Calculated properties

compound; case; theory; remark; result
oxygen vacancy near the interface of germanium (001) with GeO2; 0.4 Å into the amorphous GeO2 from interface 1, at a site bonded to 2 Ge; TASK; "one site in one model; a metastable level in HSE06; the same calculation in HSE06 missed its lab check"; E_t − E_v (-1/-2), Ge 0.58 eV
a Ge dangling bond (backed by three Ge) with added OH near the interface of HfO2 on Ge(001); 0.6 Å into the Ge from interface 2, the lower (001) face of Ge against HfO2; HISS; "one site in one model; one charge is only metastable; a lower structure may be missing; the passivant also bonds to other atoms; a nearby site is lower; a lower state of another sort isn't counted; its depth differs with its charge; the same calculation in HSE06 missed its lab check"; E_t − E_v (0/-1), Ge 1.91 eV
interstitial hydrogen near the Al2O3/Ge(001) heterointerface; 2.2 Å into the amorphous Al2O3 from interface 2, the lower (001) face of Ge against Al2O3, bonded to 1 O at charge +1, bonded to 1 O at charge -1; TASK; "one site in one model; one charge is only metastable; the H stays a proton, with its electrons on the stack's own atoms; the same calculation in HSE06 missed its lab check"; "E_t − E_v (+1/0), Ge 1.16 eV; E_t − E_v (0/-1), Ge -0.34 eV"
interstitial hydrogen near the SiO2/Ge(001) heterointerface; 7.2 Å into the Ge from interface 2, bonded to 2 Ge at charge +1, bonded to 1 Ge at charge -1; r²SCAN; "one site in one model; the same calculation in HSE06 missed its lab check"; E_t − E_v (+1/-1), Ge 0.19 eV